| Formula | Space group | Theory | Free-carrier plasma frequency [eV] | r.m.s. Fermi speed [×10⁵ m/s] | Interconnect figure of merit ρλ [×10⁻¹⁶ Ω m²] | Minimum plasma energy ħω_p [eV] | Maximum plasma frequency [eV] | Resistivity × MFP along the best axis [×10⁻¹⁶ Ω m²] |
|---|---|---|---|---|---|---|---|---|
| LaNi2Al | Pmmn | r2SCAN meta-GGA | 3.36 | 4.03 | 19.0 | 2.26 | 3.84 | 14.1 |
| trigonal Y₂Zn₆In | P3̄m1 | r2SCAN meta-GGA | 4.71 | 5.10 | 12.6 | 4.61 | 4.91 | 11.4 |